{"compound": "orthorhombic InGa3P3Sb", "space_group": "Pmm2", "method": "DFT-PBEsol", "mean density of states in a window of roughly ±0.4 eV centred on E_F [states/eV per atom]": 0.048}
{"compound": "TiNbZnSn", "space_group": "Pmmm", "system": "Sb substituting for Sn, 1 in 8", "method": "DFT-HSE06", "mean density of states in a window of roughly ±0.4 eV centred on E_F [states/eV per atom]": 0.367}
{"compound": "monoclinic LaAg6Al6", "space_group": "C2/m", "system": "neutral La self-interstitial (La_i), periodic cell with 26 atoms", "method": "DFT-HSE06", "mean density of states in a window of roughly ±0.4 eV centred on E_F [states/eV per atom]": 0.292}
{"compound": "CoNi4Si10", "space_group": "C2/m", "system": "Ge substituting for Si (site 1 of 5), 1 in 30", "method": "mBEEF", "mean density of states in a window of roughly ±0.4 eV centred on E_F [states/eV per atom]": 0.216}